Computed values

Calculations on the V$_\text{Fe}^{0}$ defect in marcasite iron disulfide (Fe-rich case, periodic cell with 48 atoms) with PBEsol yield a formation energy of 3.5 eV.
Calculations on a (010)-oriented surface of Fe$_2$Ni in No. 71 (5.1 Å slab) with r²SCAN yield a net magnetic moment of 2.3 μB per atom.